First-principles data

the EI fragmentation of gaseous Ge(SiH3) to Ge⁺ (Ge(SiH3) + e⁻ → Ge⁺ + SiH3 + 2e⁻) was studied in B2GP-PLYP-D3(BJ)//ωB97X-D3(BJ) (remark: not checked against measurements), where its minimum energy thermochemically required for the reaction at 0 K equals 10.06 eV.
gaseous Et2S⁺ (doublet, cation of: diethyl sulfide) was studied in ωB97X-D3(BJ), where its net Hirshfeld charge on each CH3 fragment equals 0.13 e, its net Hirshfeld charge on each CH2 fragment equals 0.15 e, its Hirshfeld charge q(S) equals 0.44 e, its Hirshfeld spin population ρ_s of each CH3 group equals 0.00, its Hirshfeld spin population ρ_s of each CH2 group equals 0.10 and its Hirshfeld ρ_s(S) equals 0.80.
The reaction Ga(OCH3)2* + F* → Ga vacancy + GaF(OCH3)2(g) at a top Ga atom (originally bonded to 5 F) on GaF3(01-12) at its fivefold site (2.01 nm² surface cell) was studied in ωB97M-V//r2SCAN+rVV10 (remark: not checked against measurements; a state may be metastable), where its energy required for desorption of the etch product equals 5.11 eV.
A Ga atom (bonded to 4 O; 3.74 Å from the defect) at interstitial H (charge +1; as a hydroxyl; nearest metals Zn at 2.5 Å, Ga at 2.5 Å, Zn at 2.5 Å, Ga at 2.7 Å and Zn at 3.0 Å) in amorphous InGaZnO4 of low density (5.53 g/cm³) was studied in LAK on r2SCAN geometries (remark: such values missed their lab check; a learned potential made the glass), where its ⁷¹Ga QCC (C_Q) equals 21.6 MHz.
La on Hf's site in a stack of monoclinic HfO2(010) between TiN(001) electrodes (2.8 Å from the electrode's outer plane at interface 1, at a site bonded to 7 O, 9.4×10¹³ per cm²) was studied in r2SCAN (remark: one site in one model), where its electrons donated by the defect to the electrode (Bader) equals -0.40, its shortest bond length of the La atom, to O equals 2.18 Å and its atoms-in-molecules (AIM) net charge on the lanthanum atom equals 2.14 e.
The reaction Si2H6(g) → Si2H5* + H* (dissociative adsorption) at the two atoms of one dimer (bare Ge and bare Ge) on otherwise H-passivated Si(001)-2×1 surface (2.36 nm² surface cell) was studied in RPBE//r2SCAN+rVV10 (remark: not checked against measurements), where its precursor-state adsorption energy before reaction (negative = bound) equals 0.18 eV and its overall reaction energy, from the separated reactants to the product equals -1.05 eV.
the aqueous Sn(OH)3-OSn(OH)3 + F⁻ reaction (Sn–O cleavage, SnO2 cluster model) (1 further explicit water, etchant at 1 mol/L, a path on which the metal first binds the new group) was studied in PBE0-D3(BJ)/SMD//B3LYP-D4 (remark: this method missed its lab check; includes the metal's uptake of water; the metal may hold too few waters; with so few waters the separated reactants lie too high, so the etchant seems too reactive; forms with a further bridge, which can be much lower, were left out), where its free energy of the pre-reaction complex with respect to the isolated reactants at 25 °C equals -47.8 kJ mol⁻¹, its relative Gibbs energy of intermediate 1 (bond intact, new group other than H2O on the metal center, 25 °C, separated reactants = 0) equals -84.0 kJ mol⁻¹, its TS2 free energy referenced to the free reactants (H-transfer step, T = 25 °C) equals -39.7 kJ mol⁻¹, its relative free energy of the bond-intact second intermediate bearing a new non-aqua ligand on the metal (25 °C, sum of isolated reactants set to zero) equals -100.9 kJ mol⁻¹, its free energy of the third transition state (Sn-O bond breaking) with respect to the isolated reactants at 25 °C equals -39.5 kJ mol⁻¹ and its Gibbs free energy of the product complex relative to the separated reactants at 25 °C equals -44.8 kJ mol⁻¹.
an isolated pair of neutral Mn and Co atoms (lowest electronic state found, spin-unrestricted) was studied in scalar-relativistic CCSD(T) (remark: unlike r2SCAN's), where its N↑ − N↓ at 0.25 Å separation equals 2, its N↑ − N↓ at 0.35 Å separation equals 0.00, its N↑ − N↓ at 1.3 Å separation equals 0.00 and its N↑ − N↓ at 2 Å separation equals 8.
the 8-cation-layer CeO2(111) slab (fluorite, Fm-3m) in vacuum (zero adsorbate coverage) was studied in r2SCAN+rVV10 (remark: not checked against measurements), where its layer-averaged cation Bader charge (cation layer 1 from the surface, mean of top and bottom) equals 2.37 e, its layer-averaged cation Bader charge (cation layer 2 from the surface, mean of top and bottom) equals 2.39 e, its layer-averaged cation Bader charge (cation layer 3 from the surface, mean of top and bottom) equals 2.39 e and its layer-averaged cation Bader charge (cation layer 4 from the surface, mean of top and bottom) equals 2.39 e.
the aqueous oxidation of the Ge-H bond of GeH(GeH3)2-H (a cluster model of germanium) by HO2⁻ (1 further explicit water, etchant at 1 mol/L, one-step oxidation) was studied in ωB97M-V/SMD//B3LYP-D4 (remark: this method missed its lab check; probably too high, as this functional overestimates saddles with a long O-O bond; with so few waters the separated reactants lie too high, so the etchant seems too reactive; ωB97M-V's barriers for Ge and SiGe are far above those from measured etch rates), where its Gibbs free energy of activation ΔG‡ at 25 °C for the greatest climb from the reactants or any previously reached minimum equals 128.7 kJ mol⁻¹, its per-bond log10 TST rate (rate in s⁻¹) for 1 M etchant at T = 25 °C equals -9.8 and its log k_2 (Eyring, per bond, k_2 in M⁻¹ s⁻¹, 25 °C, infinite dilution) equals -9.8.
Within transition-state theory on rev-vdW-DF2//r2SCAN+rVV10, the reaction MoCl5 → MoCl5* (between the inhibitors) at a full inhibitor layer of ethanol (bound by EtOH → C2H5O* + ½ H2; 6.7 per nm²), less one molecule per cell, on clean W(110) (at a gas pressure of 10 Pa, in a 1.48 nm² simulation cell) (remark: not checked against measurements; each molecule is taken to wait as the bound ion; from a constrained structure, not a true saddle; the adsorbed precursor is ionized, so this holds only at about one per cell; the inhibitors move aside, over an unknown barrier; the reference layer relaxed to a lower form; the top may be a constrained point on the way into the layer; with estimated vibrations) is found to have a log10 of the site-normalised net rate (s⁻¹) at 250 °C, parallel reactions not considered of 3.4, a log10 of the site-normalised net rate (s⁻¹) at 400 °C, parallel reactions not considered of 4.0 and a log10 of the site-normalised net rate (s⁻¹) at 550 °C, parallel reactions not considered of 3.6.
HfI4 (#15) was studied in RPBE//rev-vdW-DF2 (remark: not checked against measurements; has imaginary modes), where its enthalpy of formation at 298 K from solid Hf and I2 gas at 1 bar (harmonic approximation) equals -0.898 eV atom⁻¹.
Within rev-vdW-DF2 on r2SCAN+rVV10 geometries, Ir/1H-MoS2 free-standing monolayer with a four-S vacancy cluster made of two adjacent empty columns (one Ir atom) (remark: the same calculation in r2SCAN+rVV10 missed its lab check) is found to have a maximum binding energy over all sites, relative to the free atom (positive = bound) of 5.97 eV, an E_TS − E_free atom for penetration through the sheet of -5.27 eV, a ΔE_min (ref. adatom on pristine sheet) of -2.52 eV and an energy relative to an adatom on the pristine sheet at the transition state for passing through of -1.81 eV.
oxygen vacancy defect in an amorphous Al2O3 capacitor with top and bottom TiN(001) electrodes and 5.2 more oxygen atoms per nm² (in amorphous Al2O3, 3.9 Å from the outermost electrode layer at interface 1, site with 3 Al nearest neighbours, areal density 8.6×10¹³ cm⁻²) was studied in r2SCAN (remark: one site in one model; not checked against measurements), where its formation energy with the electron reservoir at the electrode Fermi level and O2 molecules as the atomic reservoir equals 4.46 eV, its E_scav(O), this site → interstitial in the electrode interior (negative = exothermic) equals 5.96 eV, its O scavenging energy with this site's O substituting at an already empty N site in the electrode (negative = energy gain) equals -0.40 eV and its energy cost of taking O from this site to the nearer interface (negative = energy gain) equals 2.22 eV.
Within DD-RSH-CAM, an interstitial chlorine atom in ZrO2 (#137) (remark: this charge state isn't settled) is found to have a nearest-neighbour Cl–O distance, charge state +5 of 1.48 Å, a nearest-neighbour Cl–O distance, charge state +3 of 1.60 Å, a nearest-neighbour Cl–O distance, charge state +1 of 1.77 Å and a nearest-neighbour Cl–O distance, charge state -1 of 2.46 Å.
Al2Y in the amorphous state (from a melt-quench simulation) was studied in PBEsol (remark: a learned potential made the glass), where its DOS at the Fermi level equals 0.59 states/(eV atom) and its energy above the Fd-3m crystal equals 0.242 eV/atom.
Within LAK on r2SCAN geometries, an O atom (bonded to 2 In, 1 Ga and 1 Zn; 3.31 Å from the defect) at an O vacancy (charge 0; the missing O was bonded to 1 In and 2 Ga; nearest metals Ga at 1.6 Å, Ga at 1.6 Å, In at 2.7 Å, Ga at 3.2 Å and Zn at 3.3 Å) in amorphous In-Ga-Zn oxide (In:Ga:Zn = 2:1:2) (remark: such values missed their lab check; a learned potential made the glass) is found to have an electric quadrupole coupling constant C_Q of the O-17 nucleus of -2.74 MHz.
gaseous RuF4 (N2 bath gas at 100 Pa, reactant at 10 Pa) was studied in unimolecular rate theory on ωB97M(2)//PBE0-D3(BJ) (remark: the same calculation in ωB97M-V missed its lab check on main-group rates), where its log₁₀ k_uni,tot (s⁻¹), upper bound for one-step decomposition at T = 100 °C equals -30.4, its log₁₀ k_uni,tot (s⁻¹), upper bound for one-step decomposition at T = 200 °C equals -20.9, its log₁₀ k_uni,tot (s⁻¹), upper bound for one-step decomposition at T = 300 °C equals -14.9 and its log₁₀ k_uni,tot (s⁻¹), upper bound for one-step decomposition at T = 400 °C equals -10.7.
An interstitial titanium atom in β-Ga2O3 (#12) was studied in HSE06 + a hydrogenic model with r2SCAN's band mass (remark: a lower state may be missing; less sure for a partly filled d or f shell; the host's gap may be too narrow; this method missed its lab check), where its (2+/+) CTL above the VBM equals 4.10 eV, its (2+/+) CTL below the CBM equals 0.12 eV, its (+/0) CTL above the VBM equals 4.19 eV and its (+/0) CTL below the CBM equals 0.03 eV.
benzotriazole adsorbed on α-cristobalite SiO2(101) with 4.9 single silanols per nm² (coverage 0.61 per nm², intact) was studied in r2SCAN+rVV10, where its net Bader charge of the adsorbate equals 0.06 e and its adsorbate-induced shift of the vacuum level equals -0.34 eV.
Within RPBE, Pd_Co at the prismatic ⟨a⟩ edge dislocation in Co (#194) (b = 1/3⟨11-20⟩, line direction [0001], slip plane (1-100), one defect per 8.2 Å of dislocation line) is found to have a shortest interatomic distance to Pd in the bulk crystal of 2.56 Å, a Lowdin charge of Pd, bulk of 0.00 e and a m_Hirshfeld(Pd) in the bulk of 0.31 Bohr magnetons.
the reactant complex of the gas-phase ligand exchange Si(CH3)3(N(CH3)2) + AlCl3 → SiCl(CH3)3 + Al(N(CH3)2)Cl2 (singlet) was studied in ωB97M-V//ωB97X-D3(BJ) (remark: not checked against measurements), where its relative enthalpy at 298 K (vs. separated reactants) equals -171.9 kJ mol⁻¹.
The etch step *PtBr + *Br → PtBr2(g) (the Pt is an adatom, and takes Br from the terrace) on Pt(111) with 0.9 Br per nm² on its terrace (1.07 nm² cell) was studied in RPBE//r2SCAN+rVV10 (remark: not checked against measurements; its electronic state is in doubt; the open-shell product is less sure), where its ΔE_rxn (to separated products) equals 1.68 eV and its product desorption energy equals 1.97 eV.
Within r2SCAN, the interface of fcc Ir(111) with overlying MnP-type PtSi(010) (stack order bottom → top, 15:3 coincidence-lattice match, strained by at most 2.9%, twist angle 4° between consecutive crystals' close-packed rows) (remark: an idealized interface) is found to have a net Bader charge of the lower Ir normalized to interface area of -4.0 e/nm² and a net charge per unit area of the upper PtSi from Bader analysis of 4.0 e/nm².
An O atom (bonded to 2 Ga and 1 Zn; 3.35 Å from the defect) at an O vacancy (charge +2; the missing O was bonded to 1 In, 1 Ga and 1 Zn; nearest metals Zn at 2.4 Å, In at 2.9 Å, Ga at 3.2 Å, Ga at 3.3 Å and Ga at 3.4 Å) in amorphous In-Ga-Zn oxide (In:Ga:Zn = 1:3:2) was studied in LAK on r2SCAN geometries (remark: such values missed their lab check; a learned potential made the glass), where its electric quadrupole coupling constant C_Q of the O-17 nucleus equals 6.09 MHz.
Within r2SCAN, a perfect crystal of fcc Rh (pulled normal to (111) at 0 K with the lateral lattice held and no shear, in its smallest cell, which allows no slip, tension positive) is found to have a normal stress under 0% tensile strain of 0.0 GPa, a normal stress under 3% tensile strain of 14.3 GPa, a normal stress under 6% tensile strain of 24.8 GPa, a normal stress under 9% tensile strain of 32.0 GPa, a normal stress under 12% tensile strain of 36.8 GPa and a normal stress under 15% tensile strain of 39.6 GPa.
Within transition-state theory on ωB97M(2)//PBE0-D3(BJ), the gas-phase reaction SiH3Me + NH3 → SiH2Me(NH2) + H2 (remark: not checked against measurements; the barrier from the reactants' complex may be much higher) is found to have a base-10 logarithm of the per-molecule reaction rate in s⁻¹ at 200 °C and p(co-reactant) = 100 Pa of -16.3, a base-10 logarithm of the per-molecule reaction rate in s⁻¹ at 300 °C and p(co-reactant) = 100 Pa of -12.9 and a base-10 logarithm of the per-molecule reaction rate in s⁻¹ at 400 °C and p(co-reactant) = 100 Pa of -10.4.
Ni3Si (#221) (0.2 atomic percent excess nickel) was studied in PBEsol + transition-state theory with r2SCAN vibrations (remark: the same calculation in r2SCAN missed its lab check on diffusion in compounds), where its local Arrhenius slope at 300 °C, as an activation energy, of the net-transport (not tracer) diffusivity of Ni equals 3.04 eV, its log₁₀ of the Ni diffusivity for net mass transport (not the tracer diffusivity) in cm²/s at 100 °C equals -40.8, its log₁₀ of the Ni diffusivity for net mass transport (not the tracer diffusivity) in cm²/s at 300 °C equals -26.5 and its log₁₀ of the Ni diffusivity for net mass transport (not the tracer diffusivity) in cm²/s at 400 °C equals -22.5.
The lanthanum-hydrogen pair (La_Al–H_i) in alpha-Al2O3 (charge -1, atom: Al with 6 O at 1.74 to 2.14 Å, 3.4 Å from the defect) was studied in r2SCAN ΔSCF (remark: such values missed their lab check, which had only other elements), where its ΔBE(Al 2p) vs. defect-free bulk equals -0.69 eV, its Al 2p initial-state CLS vs. defect-free bulk equals -0.66 eV and its ΔE_B(Al 2p) due to final-state effects (vs. the pristine host) equals -0.03 eV.
the isolated neutral Mg–Zn diatomic system (lowest electronic state found, classical scattering, repulsive part of the potential, vs. center-of-mass energy) was studied in scalar-relativistic LDA (remark: not checked against measurements), where its momentum-transfer cross section at 100 eV equals 2.87 Å², its momentum-transfer cross section at 300 eV equals 1.70 Å², its momentum-transfer cross section at 1000 eV equals 0.818 Å² and its momentum-transfer cross section at 3000 eV equals 0.375 Å².
B on C's site in 4H-SiC (P63mc) (4H polytype, quasi-cubic (k) C site, charge -1) was studied in HSE06, where its on-site IFC of B (softest axis) equals 27.4 eV/Å², its B self-force constant in the principal direction of intermediate stiffness equals 27.7 eV/Å² and its on-site IFC of B (stiffest axis) equals 27.7 eV/Å².
Within LAK on r2SCAN geometries, C-substituted Si3Ge (P-4m2, 2.08% of Si atoms replaced, dopant density 7.5×10²⁰ cm⁻³) (ordered alloy, periodic array of neutral dopants, site beside 4 Si, at the undoped r2SCAN lattice, site symmetry -42m, no spin-orbit coupling) (remark: not checked against measurements; another form is close in energy, and other methods may prefer it) is found to have a number of mobile carriers per dopant in the bands of the host of 0.00.